Mg3CdTe4 (P-43m) by AM05 (remark: doubtful: it includes the strain energy of another functional's geometry) → mixing enthalpy with respect to F4̄3m CdTe and F4̄3m MgTe 1.246 meV/atom